compound	case	theory	remark	transition level above valence band of monolayer WS2 (+2/+1) [eV]	transition level below conduction band of monolayer WS2 (+2/+1) [eV]	transition level above valence band of amorphous HfO2 (+2/+1) [eV]	transition level below conduction band of amorphous HfO2 (+2/+1) [eV]	transition level above valence band of monolayer WS2 (+2/0) [eV]	transition level below conduction band of monolayer WS2 (+2/0) [eV]
V_O near the a-HfO<sub>2</sub>/1L-WS<sub>2</sub> interface	a-HfO<sub>2</sub> side, 6.1 Å from interface 1, site with 3 Hf nearest neighbors	HSE06+D3(BJ)	one site in one model; one charge is only metastable; includes a wider rearrangement of the stack; not converged with the cell's size; a lower structure may be missing; this method missed its lab check	2.80	-0.74	4.11	1.45	2.77	-0.70